Computed values

Sc-doped polar orthorhombic (Pca2_1) ZrO<sub>2</sub> with Sc on 6.25% of cation sites, compensating vacancies on 1.56% and uncompensated vacancies on 1.56% of the O sites, stress-free, one quasi-random Zr30Sc2O62 cell, uniform polarization reversal through the tetragonal structure; r2SCAN+rVV10; saddle-point volume per cation site 33.83 Å3; calculated energy gap (at the transition state) 1.5 eV
boron-doped wurtzite AlN (16.7% of cation sites), (0001) film at +1% biaxial strain, one quasi-random Al40B8N48 cell, lowest unconstrained path found for polarization reversal in 48 formula units; r2SCAN+rVV10; saddle-point volume per cation site 19.71 Å3; saddle-point c/a ratio 1.607; calculated energy gap (at the transition state) 4.3 eV
antipolar Pbca-HfO<sub>2</sub> with 3.12% of the host cations replaced by barium and 1.56% of the oxygen sites left vacant to compensate, clamped to the polar phase's (111) plane at +2% biaxial strain, in its own lowest orientation, one quasi-random Hf31BaO63 cell; r2SCAN+rVV10; volume/cation 34.20 Å3; σ<sub>∥</sub> (mean in-plane stress, tensile positive) 7.8 GPa
calcium- and titanium-codoped wurtzite AlN, with 8.33% and 8.33% of cation sites occupied, respectively, (0001) film at 0% biaxial strain, one quasi-random Al40Ca4Ti4N48 cell; r2SCAN+rVV10; volume/cation 21.98 Å3; lattice constant ratio (c/a) 1.579; ⟨u⟩ 0.3855; σ<sub>∥</sub> (mean in-plane stress, tensile positive) 0.0 GPa
zinc- and tantalum-codoped wurtzite GaN, with 33.3% and 16.7% of cation sites occupied, respectively, stress-free, one quasi-random Ga24Zn16Ta8N48 cell, lowest unconstrained path found for polarization reversal in 48 formula units; r2SCAN+rVV10; saddle-point volume per cation site 24.50 Å3; saddle-point c/a ratio 1.619; calculated energy gap (at the transition state) 1.6 eV
polar orthorhombic (Pca21) HfO2 with Sn on 6.25% of the cation sites and uncompensated vacancies on 1.56% of the O sites, stress-free, one quasi-random Hf30Sn2O63 cell, uniform polarization reversal with the polar and spacer layers swapping roles; r2SCAN+rVV10; saddle-point volume per cation site 35.13 Å3; calculated energy gap (at the transition state) 3.5 eV
cadmium-doped tetragonal Hf<sub>0.5</sub>Zr<sub>0.5</sub>O<sub>2</sub> (space group P42/nmc) with Cd on 3.12% of its cation sites and compensating vacancies on 1.56% of its O sites, stress-free, one quasi-random Zr16Hf15CdO63 cell; r2SCAN+rVV10; volume/cation 33.33 Å3
Ti:ZrO<sub>2</sub> in the antipolar Pbca phase, 9.38 cation% Ti, stress-free, one quasi-random Zr29Ti3O64 cell; r2SCAN+rVV10; volume/cation 33.10 Å3